Calculated properties

Task: estimate the PBE+U result for Gd2Mo3Si4 (P2_1/c).
Answer: lattice parameter a 6.901 Å, b 6.958 Å, length of lattice vector c 6.802 Å and β (conventional cell) 109.0 degrees